{"formula": "tetragonal LiBSe2", "sg": "I-42d", "case": "3 GPa", "xc": "r²SCAN+D3(BJ)", "wavenumber of the lowest-lying optical phonon at the Brillouin zone centre (negative if imaginary) [1/cm]": 95.20, "ε∞ (isotropic average)": 5.905, "polarization-averaged long-wavelength refractive index": 2.430, "birefringence Δn (ne − no)": -0.003}
{"formula": "MnFeSe2", "sg": "P-4m2", "xc": "DFT (LDA)", "wavenumber of the lowest-lying optical phonon at the Brillouin zone centre (negative if imaginary) [1/cm]": 79.50}
{"formula": "VP2", "sg": "C2/m", "xc": "DFT-HSE06", "wavenumber of the lowest-lying optical phonon at the Brillouin zone centre (negative if imaginary) [1/cm]": 239.9}
{"formula": "tetragonal Zr2SiAsTe2", "sg": "P-4m2", "case": "+2.25% biaxial strain parallel to (001)", "xc": "HSE06+D3(BJ)", "remark": "doubtful: it relaxed to a cell whose proportions differ from the given one's by over 8%", "wavenumber of the lowest-lying optical phonon at the Brillouin zone centre (negative if imaginary) [1/cm]": 107.6}
{"formula": "orthorhombic vanadium disilicide", "sg": "Fddd", "case": "-1.5% equibiaxial strain in (100), other strain components zero", "xc": "DFT-HSE06", "wavenumber of the lowest-lying optical phonon at the Brillouin zone centre (negative if imaginary) [1/cm]": 217.4}
{"formula": "monoclinic Sn2Pb2Se2TeS", "sg": "Cm", "case": "-1.6% uniaxial deformation along [010]", "xc": "DFT-HSE06", "remark": "doubtful: the cells may differ in a second way, such as a distortion that only some of them made, so their differences needn't come from the stated change", "wavenumber of the lowest-lying optical phonon at the Brillouin zone centre (negative if imaginary) [1/cm]": 24.88}
{"formula": "LiBaAs", "sg": "P-6m2", "xc": "DFT-PBEsol", "wavenumber of the lowest-lying optical phonon at the Brillouin zone centre (negative if imaginary) [1/cm]": 78.42, "directionally averaged lattice thermal conductivity κL at 300 K [W/m·K]": 3.313, "lattice thermal conductivity κ⊥ (normal to c) at 300 K [W/m·K]": 3.183, "c-axis phonon thermal conductivity κph at T = 300 K [W/m·K]": 3.573, "directionally averaged lattice thermal conductivity at 300 K without isotope scattering [W/m·K]": 3.336}
{"formula": "hexagonal SnPdBa", "sg": "P6_3/mmc", "xc": "MACE-MPA-0 (machine-learned potential)", "wavenumber of the lowest-lying optical phonon at the Brillouin zone centre (negative if imaginary) [1/cm]": 32.27}
{"formula": "trigonal Pb2SnSe3", "sg": "P-3m1", "xc": "SevenNet-l3i5 (machine-learned potential)", "wavenumber of the lowest-lying optical phonon at the Brillouin zone centre (negative if imaginary) [1/cm]": 34.46}
{"formula": "triclinic TaLa2LiS4O2", "sg": "P1", "xc": "DFT-r2SCAN", "wavenumber of the lowest-lying optical phonon at the Brillouin zone centre (negative if imaginary) [1/cm]": 84.47, "ε∞ (isotropic average)": 6.117, "polarization-averaged long-wavelength refractive index": 2.473}
{"formula": "rhombohedral VZnN2", "sg": "R-3m", "xc": "DFT-HSE06", "wavenumber of the lowest-lying optical phonon at the Brillouin zone centre (negative if imaginary) [1/cm]": 76.23}
{"formula": "PdSiS3", "sg": "C2/m", "xc": "DFT (LDA)", "wavenumber of the lowest-lying optical phonon at the Brillouin zone centre (negative if imaginary) [1/cm]": 48.75}